First-principles data

r2SCAN+rVV10 gives a lone O2 molecule on substrate-free graphene with a C6 ring vacancy whose 6 perimeter carbon sites are occupied by oxygen (in its well within the opening) a distance of its centre of mass from the sheet's mid-plane of 1.94 Å, a lateral distance of its centre of mass from the defect's centre of 0.43 Å, an acute angle between the molecule's axis and the sheet's normal of 52 degrees, a Bader charge of the molecule of 0.00 e, a shortest distance from the molecule's O to the sheet's O of 3.07 Å and a O-O bond length in the molecule of 1.224 Å. r2SCAN+rVV10 gives a single H2O molecule on freestanding monolayer h-BN with a pore formed by removing one N atom and its three neighbors and replacing the 6 edge atoms with O (at the transition state for passing through) a distance of its centre of mass from the sheet's mid-plane of 0.01 Å, a lateral distance of its centre of mass from the defect's centre of 0.03 Å, an acute angle between the line from the molecule's O to the mean of its H and the sheet's normal of 89 degrees, a Bader charge of the molecule of -0.03 e, a shortest distance from the molecule's H to the sheet's O of 1.86 Å and a shortest distance from the molecule's O to the sheet's O of 2.53 Å. r2SCAN+rVV10 gives one H2S molecule on a suspended pristine bilayer of hexagonal SiO2 (in its well within the opening) a distance of its centre of mass from the sheet's mid-plane of 0.01 Å, an acute angle between the line from the molecule's S to the mean of its H and the sheet's normal of 45 degrees, a Bader charge of the molecule of 0.01 e, a shortest distance from the molecule's H to the sheet's O of 2.05 Å, a shortest distance from the molecule's H to the sheet's Si of 2.53 Å and a shortest distance from the molecule's S to the sheet's Si of 3.31 Å. r2SCAN+rVV10 predicts that one H2O molecule on free-standing monolayer 1H-WS2 with two S vacancies, one in each face and as close as they can be (dissociated and chemisorbed) (remark: one such state, which may not be the lowest) has a distance of its centre of mass from the sheet's mid-plane of 1.17 Å, a lateral distance of its centre of mass from the defect's centre of 0.03 Å, a Bader charge of the molecule's atoms together of -0.96 e, a shortest distance from the molecule's O to the sheet's W of 2.14 Å, a shortest distance from the molecule's H to the sheet's W of 1.82 Å and a longest O-H distance between the molecule's formerly bonded atoms of 2.254 Å.